Sn2Cd2SeTe3 (Pm, monoclinic); r²SCAN; ΔEf: -0.39 eV per atom
Ba2CaTaO6 (C2/m); r²SCAN; ΔEf: -3.06 eV per atom
Re3S5Te (Cm); rev-vdW-DF2; ΔEf: -0.38 eV per atom
AgCu (P4/nmm); GGA-PBEsol; ΔEf: 0.06 eV per atom